First-principles data

RhPt5 (P4/mmm), +3% biaxial strain in the (001) plane by r²SCAN => calculated band gap 0.00 eV
tetragonal intermetallic ZrMn2Zn3 (P4/mmm, no. 123), -1% biaxial strain parallel to (001) by r²SCAN => calculated band gap 0.00 eV